First-principles data

Calculations on Sb8Se5STe6 in Cm with r2SCAN+D3(BJ) (remark: doubtful: it includes the strain energy of another functional's geometry) yield an alloy formation enthalpy from the R3m parent compounds Sb4Se3Te3 and Sb4S3Te3 of -0.874 meV per atom.